Within rev-vdW-DF2, the band of the Si-O stretch of O bonded to Hf and Si (one mode per cell) at the reacting site after the step Hf-O-H* + GaMe3 → Hf-O-GaMe2* + CH4 (earlier: HfCl4 binds at O-H and loses Cl as HCl, then H2O replaces the grafted group's Cl with OH, releasing HCl (three times)) on hydroxylated α-cristobalite SiO₂(101) (single silanols, 4.9 OH/nm²) (simulation cell of 1.6 nm²) (remark: the product may have lower forms) is found to have a ⟨d⟩ of the stretching bonds of 1.623 Å. Within r²SCAN+rVV10, the ligand transfer F* + MoO2Cl2 → Cl* + MoO2FCl, which hands Cl to a top La atom (originally bonded to 9 F) on (0001) LaF₃ (cell area 1.33 nm²) is found to have an atomic charge of the reacting F atom at the transition state from Bader analysis of -0.67 e, an atomic charge of the reacting Mo atom at the transition state from Bader analysis of 2.67 e and an atomic charge of the reacting Cl atom at the transition state from Bader analysis of -0.74 e. Within r²SCAN on HSE06 geometries, C on O's site next to Sn on Ga's site in beta-Ga2O3 (space group C2/m) (charge 0, spin 1/2, on the Ga site with 6 O at a mean 2.00 Å and the O site with 3 Ga at a mean 1.87 Å, about Cs symmetry, nucleus: C with 2 Ga at 1.87 Å and 1 Sn at 2.01 Å, part of the defect and with the most spin) (remark: this charge is never the stable one; in a test radical the isotropic part was over 25% off the all-electron value) is found to have a carbon-13 contact hyperfine coupling of 156 MHz and a ¹³C anisotropic hyperfine parameter b (A∥ = a + 2b) of 72.2 MHz. A Si atom (bonded to 3 H and N; one of 2 alike) of intact adsorbed trisilylamine on clean (001) face of HfO₂ in the monoclinic phase (0.95 nm⁻² coverage) was studied in r²SCAN on r²SCAN+rVV10 geometries (remark: the surface is metastable, as it has a lower form; at best metastable, as a reacted form is lower; a bond of the surface opens), where its Bader atomic charge q(Si) in the electronic ground state equals 2.72 e, its Bader charge on Si in the core-hole state, including the charge of the hole equals 2.09 e, its ΔN_Bader of the adsorbate (core-hole state minus ground state, overestimates charge transfer) equals 0.14 and its max–min spread in initial-state Si 2p3/2 chemical shifts among like atoms equals 0.05 eV. Within RPBE//r²SCAN+rVV10, the reaction Bi(CH3)3(g) → Bi(CH3)2* + CH3* (dissociative adsorption; Bi(CH3)2 goes to the In atom and CH3 to the P atom) at the two atoms of one dimer (bare In and bare P) on clean InP(001)-(2×4) mixed-dimer reconstruction (simulation cell of area 2.77 nm²) (remark: r2SCAN+rVV10 missed its lab check on barriers) is found to have an activation energy E_a measured from the adsorbed state of 2.06 eV, a TS energy relative to isolated reactants of 1.97 eV and an activation energy of the backward reaction of 2.71 eV. Within r²SCAN + defect scattering theory, Oᵢ-V_Hf in dihafnium silicide (Hf₂Si) (space group I4/mcm, No. 140) (remark: not checked against measurements) is found to have a Δρ_0,avg/c in the dilute limit of 93.0 μΩ cm per at.%, a dρ_0,a/dc (c → 0) of 121 μΩ cm per at.% and a Δρ_0,c per at.% in the dilute limit of 37.3 μΩ cm per at.%. The Li_Ir defect in iridium monosilicide (IrSi) (space group Pnma, No. 62) (chemical-potential range limited by precipitation of the pure elements or by vacancies forming spontaneously, without other compounds as competing phases) was studied in PBEsol on r²SCAN geometries (remark: not checked against measurements), where its solution energy of Li under Ir-rich conditions, relative to bulk Li equals 0.52 eV and its solution energy of Li under Si-rich conditions, relative to bulk Li equals -0.94 eV. N_O-V_Sc in C-type scandia (Sc site (6 × O, 2.08–2.16 Å), q = +2) was studied in r²SCAN, where its Bader atomic charge at a single O site (distance to defect centre: 1.9 Å) equals -0.76 e, its Bader atomic charge at a single O site (distance to defect centre: 2.0 Å) equals -0.75 e, its Bader atomic charge at a single O site (distance to defect centre: 2.4 Å) equals -1.33 e, its Bader atomic charge at a single O site (distance to defect centre: 2.5 Å) equals -1.33 e, its Bader atomic charge at a single Sc site (distance to defect centre: 3.0 Å) equals 2.04 e and its Bader atomic charge at a single O site (distance to defect centre: 3.1 Å) equals -1.39 e.